{"compound": "CuZn2InSe4", "space_group": "I-42m", "method": "Boltzmann equation in r2SCAN", "share of the lattice thermal conductivity that is tunnelling between modes at 300 K by the Boltzmann equation in r2SCAN [%]": 2.00, "ratio of the best direction's lattice thermal conductivity to the worst's at 300 K by the Boltzmann equation in r2SCAN": 1.00, "lattice thermal conductivity in its worst direction at 300 K by the Boltzmann equation in r2SCAN [W/(m K)]": 8.23, "mean width of the phonons, as a share of their frequency, at 300 K by the Boltzmann equation in r2SCAN [%]": 1.80, "mean lattice thermal conductivity at 300 K by the Boltzmann equation in r2SCAN [W/(m K)]": 8.24}
{"compound": "ZrGeO4", "space_group": "I41/a", "method": "Boltzmann equation in r2SCAN", "share of the lattice thermal conductivity that is tunnelling between modes at 300 K by the Boltzmann equation in r2SCAN [%]": 2.93, "ratio of the best direction's lattice thermal conductivity to the worst's at 300 K by the Boltzmann equation in r2SCAN": 1.59, "lattice thermal conductivity in its worst direction at 300 K by the Boltzmann equation in r2SCAN [W/(m K)]": 9.52, "mean width of the phonons, as a share of their frequency, in r2SCAN at 300 K [%]": 1.1, "mean lattice thermal conductivity in r2SCAN at 300 K [W/(m K)]": 13.27}
{"compound": "InSiO3", "space_group": "P-31m", "method": "Boltzmann equation in r2SCAN", "share of the lattice thermal conductivity that is tunnelling between modes at 300 K by the Boltzmann equation in r2SCAN [%]": 1.00, "ratio of the best direction's lattice thermal conductivity to the worst's at 300 K by the Boltzmann equation in r2SCAN": 1.09, "lattice thermal conductivity in its worst direction at 300 K by the Boltzmann equation in r2SCAN [W/(m K)]": 21.09, "mean width of the phonons, as a share of their frequency, at 300 K by the Boltzmann equation in r2SCAN [%]": 1.40, "mean lattice thermal conductivity at 300 K by the Boltzmann equation in r2SCAN [W/(m K)]": 21.75, "mean lattice thermal conductivity in r2SCAN at 300 K in grains of 20 nm [W/(m K)]": 4}
{"compound": "V2SiO5", "space_group": "I41/amd", "method": "Boltzmann equation in r2SCAN", "share of the lattice thermal conductivity that is tunnelling between modes at 300 K by the Boltzmann equation in r2SCAN [%]": 9.44, "mean width of the phonons, as a share of their frequency, in r2SCAN at 300 K [%]": 2.1}
{"compound": "Rb2MgTe2", "space_group": "Ibam", "method": "Boltzmann equation in r2SCAN", "share of the lattice thermal conductivity that is tunnelling between modes at 300 K by the Boltzmann equation in r2SCAN [%]": 12.50, "ratio of the best direction's lattice thermal conductivity to the worst's at 300 K by the Boltzmann equation in r2SCAN": 2.09, "lattice thermal conductivity in its worst direction at 300 K by the Boltzmann equation in r2SCAN [W/(m K)]": 0.49, "mean width of the phonons, as a share of their frequency, at 300 K by the Boltzmann equation in r2SCAN [%]": 3.32, "mean lattice thermal conductivity in r2SCAN at 300 K [W/(m K)]": 0.701}
{"compound": "rock-salt SrTe", "space_group": "Fm-3m", "method": "Boltzmann equation in r2SCAN", "share of the lattice thermal conductivity that is tunnelling between modes at 300 K by the Boltzmann equation in r2SCAN [%]": 0.00, "ratio of the best direction's lattice thermal conductivity to the worst's at 300 K by the Boltzmann equation in r2SCAN": 1.00, "lattice thermal conductivity in its worst direction at 300 K by the Boltzmann equation in r2SCAN [W/(m K)]": 9.95, "mean width of the phonons, as a share of their frequency, at 300 K by the Boltzmann equation in r2SCAN [%]": 0.90, "mean lattice thermal conductivity in r2SCAN at 300 K [W/(m K)]": 9.95}
{"compound": "KGdTe2", "space_group": "R-3m", "method": "Boltzmann equation in r2SCAN", "share of the lattice thermal conductivity that is tunnelling between modes at 300 K by the Boltzmann equation in r2SCAN [%]": 2.95, "mean width of the phonons, as a share of their frequency, at 300 K by the Boltzmann equation in r2SCAN [%]": 1.47}
{"compound": "ZrGeTe3", "space_group": "Pnma", "method": "Boltzmann equation in r2SCAN+rVV10", "share of the lattice thermal conductivity that is tunnelling between modes at 300 K by the Boltzmann equation in r2SCAN [%]": 5.17, "ratio of the best direction's lattice thermal conductivity to the worst's at 300 K by the Boltzmann equation in r2SCAN": 8.04, "lattice thermal conductivity in its worst direction at 300 K by the Boltzmann equation in r2SCAN [W/(m K)]": 0.47, "mean width of the phonons, as a share of their frequency, at 300 K by the Boltzmann equation in r2SCAN [%]": 2.14, "mean lattice thermal conductivity in r2SCAN with dispersion forces at 300 K [W/(m K)]": 1.59}
{"compound": "chalcopyrite MgSiAs2", "space_group": "I-42d", "method": "Boltzmann equation in r2SCAN+rVV10", "share of the lattice thermal conductivity that is tunnelling between modes at 300 K by the Boltzmann equation in r2SCAN [%]": 0.65, "ratio of the lattice thermal conductivity in r2SCAN with dispersion forces at 300 K in the best direction to that in the worst": 1.01, "lattice thermal conductivity in r2SCAN with dispersion forces at 300 K in the worst direction [W/(m K)]": 19.69, "mean width of the phonons, as a share of their frequency, in r2SCAN with dispersion forces at 300 K [%]": 0.5, "mean lattice thermal conductivity at 300 K by the Boltzmann equation in r2SCAN [W/(m K)]": 19.75}
{"compound": "YBiO3", "space_group": "R3c", "method": "Boltzmann equation in r2SCAN", "share of the lattice thermal conductivity that is tunnelling between modes at 300 K by the Boltzmann equation in r2SCAN [%]": 11.39, "ratio of the best direction's lattice thermal conductivity to the worst's at 300 K by the Boltzmann equation in r2SCAN": 1.03, "lattice thermal conductivity in r2SCAN at 300 K in the worst direction [W/(m K)]": 3.30, "mean width of the phonons, as a share of their frequency, at 300 K by the Boltzmann equation in r2SCAN [%]": 4.08, "mean lattice thermal conductivity at 300 K by the Boltzmann equation in r2SCAN [W/(m K)]": 3.34}
{"compound": "SrLaTa2O3N3", "space_group": "P1", "method": "Boltzmann equation in r2SCAN", "share of the lattice thermal conductivity that is tunnelling between modes at 300 K by the Boltzmann equation in r2SCAN [%]": 25.69, "ratio of the best direction's lattice thermal conductivity to the worst's at 300 K by the Boltzmann equation in r2SCAN": 1.24, "lattice thermal conductivity in its worst direction at 300 K by the Boltzmann equation in r2SCAN [W/(m K)]": 2.39, "mean width of the phonons, as a share of their frequency, at 300 K by the Boltzmann equation in r2SCAN [%]": 2.86, "mean lattice thermal conductivity in r2SCAN at 300 K [W/(m K)]": 2.71}
{"compound": "CdIn4P4Se", "space_group": "R3m", "method": "Boltzmann equation in r2SCAN+rVV10", "share of the lattice thermal conductivity that is tunnelling between modes at 300 K by the Boltzmann equation in r2SCAN [%]": 0.64, "ratio of the best direction's lattice thermal conductivity to the worst's at 300 K by the Boltzmann equation in r2SCAN": 1.87, "lattice thermal conductivity in its worst direction at 300 K by the Boltzmann equation in r2SCAN [W/(m K)]": 7.95, "mean width of the phonons, as a share of their frequency, at 300 K by the Boltzmann equation in r2SCAN [%]": 0.80, "mean lattice thermal conductivity in r2SCAN with dispersion forces at 300 K [W/(m K)]": 12.55}